First-principles data

## single Cu adatom on the Cu_0.75Ta_0.25 surface alloy on Cu(100) (alloyed in the top layer only)
r2SCAN+rVV10 results
remark: the adatom is partly embedded, or the surface buckles under it; the added element's arrangement is assumed
distance to the closest Cu atom at the energetically most favorable site: 2.36 Å
z_ad − z_top(clean) at the lowest-energy site: 1.27 Å
Bader charge in the most favourable adsorption site: -0.18 e
magnitude of the adatom's Hirshfeld magnetic moment (spin only) at the lowest-energy site: 0.00 Bohr magnetons